Computed values

hydrogen interstitial in low-density a-InGaZnO4 with a density of 5.24 g cm⁻³, 168-atom supercell, sample 2
functional: HISS
remark: a learned potential made the glass; not checked against measurements
(+1/-1) transition level below the conduction band minimum (most stable site for each charge state, hydride only for charge -1): -0.40 eV
E_C − ε(+1/-1) with each charge state at its lowest-energy site: -0.04 eV